With PBE+D3(BJ), we obtain for ReMo₂WS₈ in Pmm2 (ε = +1.5% along [001], all other strain components zero) a calculated energy band gap of 0.00 eV.